Simulation summary

At the ωB97M-V//ωB97X-D3(BJ) level, the gas-phase dissociation CoCp⁻ → Co⁻ + Cp (remark: not checked against measurements; a structure keeps a stray imaginary mode) shows a ΔE_diss(0 K) of 2.73 eV.